DFT results

Calculations on Ti2Fe2Rh2InAl in P-4m2 with r2SCAN yield a net magnetic moment μ of 0.00 μ_B/atom.